DFT results

Compound  Space group  Case  Method  Remark  Result  observed
Pt2Si  I4/mmm  -  DFT (LDA)  -  density of electronic states g(E) within roughly 0.2 eV on either side of the Fermi level 0.249 states/eV per atom; Fermi velocity averaged over the Fermi surface 10.60 10⁵ m/s  -
GeSn2N4  P21/m  (010) surface, film 8.3 angstroms in thickness  DFT-HSE06  -  calculated E_gap 1.08 eV  -
BeFeNiSi  -  film, in (110) orientation,, ca. 8 Å thick, outermost beryllium exchanged for zinc  DFT-PBEsol  doubtful  maximum site-projected spin moment 0.823 Bohr magnetons  -
manganese tungstate  P2/c  (001) surface, film 7.5 angstroms in thickness  DFT-PBE  -  ionisation energy 5.27 eV  -
WC-type niobium nitride  P-6m2  (11-20) surface, film 8.9 angstroms in thickness  DFT-PBE  -  electron work function 4.07 eV  NbN (phase not stated): work function 3.92 eV
insizwaite (platinum dibismuthide)  -  (001) surface, film 13.4 angstroms in thickness  DFT-r2SCAN  -  electron work function 3.94 eV  -
SrPb  Cmcm  -  DFT-PBE  -  heat of formation -0.55 eV per atom  -
InAlN2  Pna21  (100) surface, 14.3 Å film  DFT-PBEsol  -  surface energy 1.78 J/m^2  -
Ta2NbN3  P-62c  vanadium-for-Ta substitution (6-fold site), x_V = 8.33%  DFT-r2SCAN  -  density of electronic states g(E) within roughly 0.4 eV on either side of the Fermi level 0.124 states/eV per atom  -
SiGe5N8  Pm  O substituting for N (site 1 of 8), 1 in 16  DFT (LDA)  doubtful: it includes the strain energy of another functional's geometry  substitutional energy -0.10 eV  -
Co4Ni2PtCu5  Pmm2  -  PET-OMat-S (machine-learned potential)  -  polycrystalline shear wave velocity 2.460 km s⁻¹; Debye characteristic temperature from elastic data 362.2 K  -
SnGeO4  Pmn21  Si substituting for Sn, 1 in 4  DFT-PBEsol  -  a-axis lattice constant 2.994 Å; lattice constant b 9.111 Å; lattice constant c 4.498 Å; mean distance between the dopant and its 6 nearest neighbours 1.829 Å; change in average atomic volume -5.231 %  -
Sb2Se3  Pnma  sheet, 1 layer  PBE+D3  -  electron affinity χ 4.50 eV  Sb2Se3 (Pnma): electron affinity 4.15 eV
SnGe  Fmmm  (100) surface, film 8.2 angstroms in thickness  r2SCAN+SOC  doubtful  density of electronic states g(E) within roughly 0.2 eV on either side of the Fermi level 0.419 states/eV per atom  -
PbO  Pmn21  sheet, 1 layer  MACE-MPA-0+D3(BJ) (machine-learned potential)  doubtful  cleavage energy 0.48 J/m^2  -
Ge11Si3  Cm  P-for-Si substitution (P_{Si}) (site 2 of 3), substitution level 1/9  DFT-PBE  doubtful  substitutional energy 0.27 eV  -
NbTa2TiO8  P-1  -  MACE-MPA-0 (machine-learned potential)  -  incompressibility 213 GPa  -
epsilon-Ti2N  P42/mnm  (001) surface, 6.0 Å film  PET-OMAD-S (machine-learned potential)  -  surface energy 2.72 J/m^2  -
h-TiAl2  -  (010) surface, film 12.2 angstroms in thickness  revPBE  doubtful: it includes the strain energy of another functional's geometry  surface energy 1.56 J/m^2  -
MgZnO2  I41/amd  neutral Mg monovacancy (V_{Mg}), 32-atom simulation cell, with respect to the elemental phases  SevenNet-0 (machine-learned potential)  -  formation enthalpy 6.91 eV  -
gallium phosphide  -  (110) surface, film 9.6 angstroms in thickness  revPBE  doubtful: it includes the strain energy of another functional's geometry  surface energy 0.67 J/m^2  surface energy 1.9 J/m² (zinc-blende, (110) face)
demicheleite-(Br) (BiSBr)  Pnma  I substituting for S, 1 in 8  r2SCAN+rVV10  doubtful: it includes the strain energy of another functional's geometry  substitutional energy 1.27 eV  -
Si2GeN4  P21/m  neutral Si antisite on the Ge site (Si_{Ge}), 42-atom simulation cell, with respect to the elemental phases  DFT-r2SCAN  doubtful: it includes the strain energy of another functional's geometry  formation enthalpy -2.57 eV  -
CsCl-type LiPd  Pm-3m  (110) surface, film 10.4 angstroms in thickness  DFT-PBE  -  electron work function 3.93 eV  -
L12 Fe3Pd  -  (111) surface, film 4.3 angstroms in thickness  WC  -  net magnetic moment μ 2.26 Bohr magnetons per atom  -
bismuth oxytelluride  I4/mmm  (101) surface, film 3.8 angstroms in thickness  PBE+D4  -  electron affinity χ 3.79 eV  -
NiFe  -  (001) film, about 8 Å thick ({311} on the underlying cubic axes)  DFT-PBEsol  -  density of electronic states g(E) within roughly 0.2 eV on either side of the Fermi level 0.907 states/eV per atom; electron spin polarization in an energy window around EF -62.92 %; maximum site-projected spin moment 2.881 Bohr magnetons  -
ScPb2BiO6  Amm2  -  DFT-r2SCAN  doubtful: the gap is so narrow that the bands may be crossed or inverted  calculated E_gap 0.10 eV  -
rock-salt lanthanum arsenide  -  (001) surface, film 9.3 angstroms in thickness  DFT-PBE  -  electron work function 3.67 eV  -
Na2TaNbO6  R-3  (11-20) surface, 11.0 Å film  PW91  -  electron affinity χ 3.77 eV  -
GaBAsSb  R3m  (11-20) surface, 7.7 Å film  PBE+D3  doubtful: it includes the strain energy of another functional's geometry  surface energy 0.87 J/m^2  -
hexagonal close-packed nickel  -  (0001) surface, film 16.3 angstroms in thickness  WC  -  density of electronic states g(E) within roughly 0.2 eV on either side of the Fermi level 2.074 states/eV per atom; electron spin polarization in an energy window around EF -83.05 %; maximum site-projected spin moment 0.711 Bohr magnetons  -